Simulation summary

Cs₂Ba₂SrO₄ (C2/m, monoclinic)
functional: r2SCAN+rVV10
magnetic moment: 0.00 μB per atom

RbZn₂VMoO₈ (P2₁/c, monoclinic)
functional: r2SCAN+U
magnetic moment: 0.00 μB per atom

BaRu₂Al₅ (C2/m, monoclinic)
functional: r2SCANh
magnetic moment: 0.00 μB per atom

Ca4MgPt3 (I4/mcm)
functional: r2SCAN
magnetic moment: 0.00 μB per atom

MgZrRh₂ (Fm3̄m, cubic)
functional: PBEsol
magnetic moment: 0.00 μB per atom

PbLa₂Bi₉O₂Se₇ (Cm, monoclinic)
functional: r2SCAN
magnetic moment: 0.00 μB per atom

RbTaMoO₆ (Ima2, orthorhombic)
functional: r2SCAN
magnetic moment: 0.00 μB per atom

KBiO₃ (P3̄1c, trigonal)
functional: r2SCAN
magnetic moment: 0.00 μB per atom